Calculated properties

According to PET-OMat-S (machine-learned potential), CaIr2BP (I4mm) has an enthalpy of formation of -0.69 eV atom⁻¹.
According to RPA@r²SCAN, CuGeNO (Pmmn) has an enthalpy of formation of -0.32 eV atom⁻¹.
At the r²SCAN level, SrAgSn3 (I4mm) shows an enthalpy of formation of -0.33 eV atom⁻¹.
According to PBEsol, Tb2B (R-3m) has an enthalpy of formation of 0.06 eV atom⁻¹.
According to LAK, HfMn4Zn (F-43m) (remark: doubtful: it includes the strain energy of another functional's geometry) has an enthalpy of formation of 0.62 eV atom⁻¹.
At the MACE-MPA-0+D3(BJ) (machine-learned potential) level, Li4CuNBr2 (Immm) shows an enthalpy of formation of -1.07 eV atom⁻¹.
At the SevenNet-0 (machine-learned potential) level, In4SbP3 (Cm) shows an enthalpy of formation of -0.15 eV atom⁻¹.
According to r²SCAN, Rb2SnAs2 (Ibam) has an enthalpy of formation of -0.55 eV atom⁻¹.